{"formula": "Al3CrVSiO12", "sg": "P-1", "case": "interstitial Cu", "xc": "r2SCAN", "partial atomic volume of a single added Cu atom [Å^3]": 1.2, "change in total magnetization of the cell upon insertion of one Cu atom [μ_B]": 2.66}
{"formula": "Cd14 Se16 Ti1", "sg": "Pma2, #28", "case": "copper in an interstitial position", "xc": "r²SCAN+rVV10", "partial atomic volume of a single added Cu atom [Å^3]": 6.6, "change in total magnetization of the cell upon insertion of one Cu atom [μ_B]": 0.98}
{"formula": "In4Se5S", "sg": "I-4m2", "case": "interstitial Cu", "xc": "r²SCAN+rVV10", "partial atomic volume of a single added Cu atom [Å^3]": 2.9, "change in total magnetization of the cell upon insertion of one Cu atom [μ_B]": 0.00}
{"formula": "Al2 Cr1 Ga1 O12 Si1 V1", "sg": "P-1, #2", "case": "copper in an interstitial position", "xc": "r2SCAN", "partial atomic volume of a single added Cu atom [Å^3]": 2.1, "change in total magnetization of the cell upon insertion of one Cu atom [μ_B]": 1}
{"formula": "Ba1 Ge1 O3", "sg": "P2_12_12_1, #19", "case": "copper in an interstitial position", "xc": "r2SCAN", "partial atomic volume of a single added Cu atom [Å^3]": 19.5, "change in total magnetization of the cell upon insertion of one Cu atom [μ_B]": 0.00}
{"formula": "Zn2GeO4", "sg": "R-3", "case": "interstitial Cu", "xc": "r2SCAN", "partial atomic volume of a single added Cu atom [Å^3]": 7.6, "change in total magnetization of the cell upon insertion of one Cu atom [μ_B]": 0.00}
{"formula": "ordered Hg0.2Cd0.8Se", "sg": "P3m1, #156", "case": "copper in an interstitial position", "xc": "r²SCAN+rVV10", "partial atomic volume of a single added Cu atom [Å^3]": 18.6, "change in total magnetization of the cell upon insertion of one Cu atom [μ_B]": 0.00}
{"formula": "defect chalcopyrite CdIn2Te4", "case": "copper in an interstitial position", "xc": "r²SCAN+rVV10", "partial atomic volume of a single added Cu atom [Å^3]": 19.7, "change in total magnetization of the cell upon insertion of one Cu atom [μ_B]": 0.00}
{"formula": "Mo1 O6 Te1", "sg": "R-3, #148", "case": "copper in an interstitial position", "xc": "r2SCAN", "partial atomic volume of a single added Cu atom [Å^3]": 7.3, "change in total magnetization of the cell upon insertion of one Cu atom [μ_B]": 0.00}
{"formula": "Ga2 Li6 S12 W1 Zn3", "sg": "P222, #16", "case": "copper in an interstitial position", "xc": "r2SCAN", "partial atomic volume of a single added Cu atom [Å^3]": 0.9, "change in total magnetization of the cell upon insertion of one Cu atom [μ_B]": 1}
{"formula": "In2 K1 N4 V1", "sg": "P3_121, #152", "case": "copper in an interstitial position", "xc": "r2SCAN", "partial atomic volume of a single added Cu atom [Å^3]": 15.0, "change in total magnetization of the cell upon insertion of one Cu atom [μ_B]": 0.90}
{"formula": "As6 Ge5 O25", "sg": "R-3, #148", "case": "copper in an interstitial position", "xc": "r2SCAN", "partial atomic volume of a single added Cu atom [Å^3]": 11.7, "change in total magnetization of the cell upon insertion of one Cu atom [μ_B]": 0.00}
{"formula": "Hf1 Li2 Rb2 Te4", "sg": "C222, #21", "case": "copper in an interstitial position", "xc": "r²SCAN+rVV10", "remark": "with one Li atom pushed out of its site", "partial atomic volume of a single added Cu atom [Å^3]": -20.3}
{"formula": "In18 Mo1 N20", "sg": "Pmn2_1, #31", "case": "copper in an interstitial position", "xc": "r2SCAN", "partial atomic volume of a single added Cu atom [Å^3]": -0.5, "change in total magnetization of the cell upon insertion of one Cu atom [μ_B]": 0.00}
{"formula": "Cr1 In28 Mg3 N32", "sg": "P3m1, #156", "case": "copper in an interstitial position", "xc": "r2SCAN", "partial atomic volume of a single added Cu atom [Å^3]": 7.0, "change in total magnetization of the cell upon insertion of one Cu atom [μ_B]": 0.89}